First-principles data

Within r2SCAN+rVV10, a freestanding (010)-oriented ZrO2 thin film 6 cation layers thick, cut from the ferroelectric orthorhombic Pca2_1 phase (27 Å² surface cell with 2 O chemisorbed on each side in a peroxide configuration, polar along [001]) (remark: not checked against measurements) is found to have a spacing between cation layers 1 and 2 (counted from the surface, mean of both faces) of 2.365 Å, a spacing between cation layers 2 and 3 (counted from the surface, mean of both faces) of 2.704 Å and a spacing between cation layers 3 and 4 (counted from the surface, mean of both faces) of 2.355 Å.

Within r2SCAN+rVV10, a free-standing (001) slab of monoclinic (P21/c) HfO2 with 6 cation layers (NH substituted for O on both faces, 2 per face per 26 Å² cell) (remark: not checked against measurements) is found to have a spacing between cation layers 1 and 2 (counted from the surface, mean of both faces) of 2.526 Å, a spacing between cation layers 2 and 3 (counted from the surface, mean of both faces) of 2.614 Å and a spacing between cation layers 3 and 4 (counted from the surface, mean of both faces) of 2.617 Å.

Within r2SCAN+rVV10, a freestanding (110)-oriented Hf0.5Zr0.5O2 thin film 8 cation layers thick, cut from the ferroelectric orthorhombic Pca2_1 phase (polar along c, Hf and Zr ordered in alternate layers, after adsorption of 1 H2O on each face of the 37 Å² cell) (remark: not checked against measurements) is found to have a spacing between cation layers 1 and 2 (counted from the surface, mean of both faces) of 1.457 Å, a spacing between cation layers 2 and 3 (counted from the surface, mean of both faces) of 2.127 Å, a spacing between cation layers 3 and 4 (counted from the surface, mean of both faces) of 1.547 Å and a spacing between cation layers 4 and 5 (counted from the surface, mean of both faces) of 2.080 Å.